{"compound": "Si-I", "system": "substitutional selenium impurity, charge +1, spin 1/2, about Td symmetry, nucleus: Se with 4 Si at 2.51 to 2.54 Å, part of the defect, 2.51 Å from the atom with the most spin", "method": "r2SCAN on HSE06 geometries", "atomic spin population (Voronoi partitioning) [electrons]": 0.019}
{"compound": "4H-SiC", "space_group": "P6_3mc, #186", "system": "carbon-site vacancy, 4H polytype, charge +1, spin 1/2, on the quasi-cubic site of C, about Cs symmetry, nucleus: Si with 3 C at 1.86 to 1.90 Å, 3.24 Å from the atom with the most spin, mean of 2 alike", "method": "r2SCAN on HSE06 geometries", "atomic spin population (Voronoi partitioning) [electrons]": 0.147}